Simulation summary

clean GaSb(110) surface, reaction Te (adatom) + Sb (top layer) → Te (top layer) + Sb (adatom) (incorporation of an adatom), cell cross-section 1.58 nm² parallel to the surface by RPBE//r2SCAN+rVV10 (remark: not checked against measurements) → incorporation energy (negative if favourable) -0.36 eV
clean silicon (001) 2×1 surface under an equibiaxial in-plane strain of +3.0%, reaction Pb (adatom) + Si (top layer) → Pb (top layer) + Si (adatom) (incorporation of an adatom), cell cross-section 2.51 nm² parallel to the surface by rev-vdW-DF2//r2SCAN+rVV10 (remark: not checked against measurements) → incorporation energy (negative if favourable) 0.36 eV
clean silicon (001) 2×1 surface under an equibiaxial in-plane strain of +3.0%, reaction Te (adatom) + Si (top layer) → Te (top layer) + Si (adatom) (incorporation of an adatom), cell cross-section 2.51 nm² parallel to the surface by r2SCAN+rVV10 (remark: not checked against measurements; includes a rearrangement of the surface) → incorporation energy (negative if favourable) 0.50 eV